PBE with spin-orbit coupling, by independent particles and with the shift to HSE06's gap, at 589 nm run on tetragonal Bi2YO4Cl in P4/mmm, #123, gap: HSE06, wavelength: 589, thickness: 500 finished: refractive index n at 589 nm with SOC (below the direct band gap) = 2.43, birefringence at 589 nm (if below the direct band gap, with SOC) = 0.132
r2SCAN with spin-orbit coupling, by independent particles and with the shift to HSE06's gap, at 589 nm run on HgAsO3 in P-31m, gap: HSE06, wavelength: 589, thickness: 500 finished: refractive index n at 589 nm with SOC (below the direct band gap) = 2.09, birefringence at 589 nm (if below the direct band gap, with SOC) = 0.338
r2SCAN with spin-orbit coupling, by independent particles and with the shift to HSE06's gap, at 589 nm run on monoclinic Ag2Mo2O7 in P21/c, gap: HSE06, wavelength: 589, thickness: 500 finished: refractive index n at 589 nm with SOC (below the direct band gap) = 2.49, birefringence at 589 nm (if below the direct band gap, with SOC) = 0.046